DFT results

Calculations on the reaction [C4H10O3P]* + Mo(CO)6 → [C4H10O3P]Mo(CO)5* + CO at a full inhibitor layer of butylphosphonic acid (bound by BuPO3H2 + OH* → PC4H10O3* + H2O; 3.4 per nm²) on OH-terminated amorphous SiO₂ (4.1 OH nm⁻²) (supercell area 1.45 nm², p_gas = 10 Pa) with transition-state theory on r2SCAN+rVV10 (remark: not checked against measurements; an unconfirmed saddle; one patch of a glass that a learned potential made; the separated products may be too high; the slab has a lower form; with estimated vibrations) yield a log10 of the net rate per site in s⁻¹, ignoring competing reactions (150 °C) of -8.1, a log10 of the net rate per site in s⁻¹, ignoring competing reactions (250 °C) of -6.4 and a log10 of the net rate per site in s⁻¹, ignoring competing reactions (350 °C) of -5.3.